First-principles data

Q: What does PBEsol+DMFT give for rhombohedral Fe9Y2Lu [R-3m, No. 166]?
A: The maximum dynamically screened moment of a d shell in the paramagnetic state is 1.641 μB, the highest instantaneous on-site magnetic moment of the d electrons is 2.311 μB and the mass enhancement m*/m is 3.451.

Q: What does PBEsol+DMFT give for monoclinic Cu2AuAg7Mn [Cm, No. 8]?
A: The maximum dynamically screened moment of a d shell in the paramagnetic state is 3.832 μB and the highest instantaneous on-site magnetic moment of the d electrons is 3.909 μB.

Q: What does PBEsol+DMFT give for the (001) facet of cubic InCo4O8 [F-43m, No. 216] (4.1 Å thick film)?
A: The maximum dynamically screened moment of a d shell in the paramagnetic state is 0.935 μB, the highest instantaneous on-site magnetic moment of the d electrons is 1.595 μB and the mass enhancement m*/m is 2.792.

Task: estimate the PBEsol+DMFT result for a neutral nickel-on-magnesium antisite defect (site 2 of 3) in tetragonal NiCrMg6O8 [P4/mmm, No. 123] (calculated in a cell of 32 atoms).
Answer: maximum dynamically screened moment of a d shell in the paramagnetic state 3.852 μB and highest instantaneous on-site magnetic moment of the d electrons 3.919 μB

Q: What does PBEsol+DMFT give for orthorhombic AgCu2Ni4 [Amm2, No. 38]?
A: The maximum dynamically screened moment of a d shell in the paramagnetic state is 0.330 μB, the highest instantaneous on-site magnetic moment of the d electrons is 1.020 μB and the mass enhancement m*/m is 2.312.

Task: estimate the PBEsol+DMFT result for a sheet of VPtS2Se2 [C2/m] (2 layers).
Answer: maximum dynamically screened moment of a d shell in the paramagnetic state 0.811 μB, highest instantaneous on-site magnetic moment of the d electrons 1.941 μB and mass enhancement m*/m 1.681

Q: What does PBEsol+DMFT give for trigonal V3Ta2TiC3 [P3m1, No. 156]?
A: The maximum dynamically screened moment of a d shell in the paramagnetic state is 0.201 μB and the highest instantaneous on-site magnetic moment of the d electrons is 1.809 μB.

Q: What does PBEsol+DMFT give for the (001) facet of triclinic Ag2Au8Cr [P-1, No. 2] (7.6 Å thick film) (remark: not the ground state)?
A: The maximum dynamically screened moment of a d shell in the paramagnetic state is 4.523 μB and the highest instantaneous on-site magnetic moment of the d electrons is 4.578 μB.

Task: estimate the PBEsol+DMFT result for iron substituting for aluminum (next to 8 Al and 4 W) in tetragonal Al10CuPtW4 [I4/mmm, No. 139] (with 5% iron).
Answer: maximum dynamically screened moment of a d shell in the paramagnetic state 2.553 μB and highest instantaneous on-site magnetic moment of the d electrons 2.750 μB

Task: estimate the PBEsol+DMFT result for a neutral magnesium-site vacancy (site 3 of 5) in hexagonal MnMg15 [P-6m2, No. 187] (calculated in a cell of 48 atoms).
Answer: maximum dynamically screened moment of a d shell in the paramagnetic state 3.349 μB and highest instantaneous on-site magnetic moment of the d electrons 3.463 μB

Task: estimate the PBEsol+DMFT result for hexagonal Ni7Pd3 [P-6m2, No. 187].
Answer: maximum dynamically screened moment of a d shell in the paramagnetic state 0.524 μB and highest instantaneous on-site magnetic moment of the d electrons 1.057 μB

Q: What does PBEsol+DMFT give for the (001) surface of FeCr2S4 [C2/m] (10.2 Å film)?
A: The maximum dynamically screened moment of a d shell in the paramagnetic state is 3.741 μB and the highest instantaneous on-site magnetic moment of the d electrons is 3.904 μB.

Q: What does PBEsol+DMFT give for cubic GaCo4Se8 [F-43m, No. 216]?
A: The maximum dynamically screened moment of a d shell in the paramagnetic state is 0.110 μB, the highest instantaneous on-site magnetic moment of the d electrons is 1.336 μB and the mass enhancement m*/m is 1.172.

Task: estimate the PBEsol+DMFT result for Br substituting for O (site 1 of 4) in Ba2TiO4 [P21/c] (1 in 16).
Answer: maximum dynamically screened moment of a d shell in the paramagnetic state 0.846 μB and highest instantaneous on-site magnetic moment of the d electrons 1.378 μB

Q: What does PBEsol+DMFT give for trigonal AlAuNiHf [P-3m1, No. 164]?
A: The maximum dynamically screened moment of a d shell in the paramagnetic state is 0.062 μB and the highest instantaneous on-site magnetic moment of the d electrons is 1.021 μB.

Task: estimate the PBEsol+DMFT result for tetragonal RuTa2 [I4/mmm, No. 139].
Answer: maximum dynamically screened moment of a d shell in the paramagnetic state 0.158 μB, highest instantaneous on-site magnetic moment of the d electrons 1.517 μB and mass enhancement m*/m 1.132

Task: estimate the PBEsol+DMFT result for a neutral manganese-site vacancy in trigonal HfMnAs2 [P-3m1, No. 164] (calculated in a cell of 32 atoms).
Answer: maximum dynamically screened moment of a d shell in the paramagnetic state 3.714 μB and highest instantaneous on-site magnetic moment of the d electrons 3.844 μB

Q: What does PBEsol+DMFT give for zirconium substituting for scandium (13-fold site) in tetragonal Au2CoSc3 [P4/mmm, No. 123] (on 1 of 12 sublattice sites)?
A: The maximum dynamically screened moment of a d shell in the paramagnetic state is 0.435 μB and the highest instantaneous on-site magnetic moment of the d electrons is 1.496 μB.

Q: What does PBEsol+DMFT give for CoAl [P3m1]?
A: The maximum dynamically screened moment of a d shell in the paramagnetic state is 0.738 μB, the highest instantaneous on-site magnetic moment of the d electrons is 1.570 μB and the mass enhancement m*/m is 2.077.

Q: What does PBEsol+DMFT give for a neutral chromium-site vacancy in tetragonal NiCrSrP2 [I-4m2, No. 119] (calculated in a cell of 25 atoms)?
A: The maximum dynamically screened moment of a d shell in the paramagnetic state is 0.535 μB and the highest instantaneous on-site magnetic moment of the d electrons is 2.041 μB.

Task: estimate the PBEsol+DMFT result for hexagonal Fe6Ho2BC3 [P-6m2, No. 187].
Answer: maximum dynamically screened moment of a d shell in the paramagnetic state 0.383 μB, highest instantaneous on-site magnetic moment of the d electrons 1.727 μB and mass enhancement m*/m 1.523

Task: estimate the PBEsol+DMFT result for tetragonal GaCo2Fe [P4/mmm, No. 123].
Answer: maximum dynamically screened moment of a d shell in the paramagnetic state 2.501 μB and highest instantaneous on-site magnetic moment of the d electrons 2.723 μB

Task: estimate the PBEsol+DMFT result for cubic RhNb3 [Fm-3m, No. 225].
Answer: maximum dynamically screened moment of a d shell in the paramagnetic state 0.094 μB, highest instantaneous on-site magnetic moment of the d electrons 1.736 μB and mass enhancement m*/m 1.121

Task: estimate the PBEsol+DMFT result for the (110) facet of cubic Al2CuCo [Fm-3m, No. 225] (6.1 Å thick film).
Answer: maximum dynamically screened moment of a d shell in the paramagnetic state 0.328 μB, highest instantaneous on-site magnetic moment of the d electrons 1.386 μB and mass enhancement m*/m 1.470

Q: What does PBEsol+DMFT give for tetragonal AlFe2Ti3 [P4/mmm, No. 123]?
A: The maximum dynamically screened moment of a d shell in the paramagnetic state is 0.272 μB, the highest instantaneous on-site magnetic moment of the d electrons is 1.697 μB and the mass enhancement m*/m is 1.343.

Q: What does PBEsol+DMFT give for the (100) facet of tetragonal Fe2CaSiP [I4mm, No. 107] (5.8 Å thick film)?
A: The maximum dynamically screened moment of a d shell in the paramagnetic state is 1.374 μB, the highest instantaneous on-site magnetic moment of the d electrons is 2.010 μB and the mass enhancement m*/m is 3.157.

Q: What does PBEsol+DMFT give for cobalt substituting for copper in orthorhombic copper germanium selenide (with 25% cobalt)?
A: The maximum dynamically screened moment of a d shell in the paramagnetic state is 1.862 μB and the highest instantaneous on-site magnetic moment of the d electrons is 1.981 μB.

Task: estimate the PBEsol+DMFT result for the (010) surface of Ti3Sn [Cmcm] (10.4 Å film).
Answer: maximum dynamically screened moment of a d shell in the paramagnetic state 0.512 μB, highest instantaneous on-site magnetic moment of the d electrons 1.760 μB and mass enhancement m*/m 1.382

Task: estimate the PBEsol+DMFT result for tetragonal NiCo5V2 [I4/mmm, No. 139].
Answer: maximum dynamically screened moment of a d shell in the paramagnetic state 0.269 μB, highest instantaneous on-site magnetic moment of the d electrons 1.861 μB and mass enhancement m*/m 1.563

Task: estimate the PBEsol+DMFT result for the (10-10) facet of hexagonal NiCa6Sb2 [P-62m, No. 189] (7.1 Å thick film).
Answer: maximum dynamically screened moment of a d shell in the paramagnetic state 0.033 μB, highest instantaneous on-site magnetic moment of the d electrons 0.868 μB and mass enhancement m*/m 1.025

Q: What does PBEsol+DMFT give for tetragonal Al4Nb2Hf [I4/mmm, No. 139]?
A: The maximum dynamically screened moment of a d shell in the paramagnetic state is 0.029 μB, the highest instantaneous on-site magnetic moment of the d electrons is 1.747 μB and the mass enhancement m*/m is 1.073.

Q: What does PBEsol+DMFT give for the (010) facet of monoclinic Ni6Pd2Fe [C2/m, No. 12] (3.6 Å thick film)?
A: The maximum dynamically screened moment of a d shell in the paramagnetic state is 2.847 μB and the highest instantaneous on-site magnetic moment of the d electrons is 2.926 μB.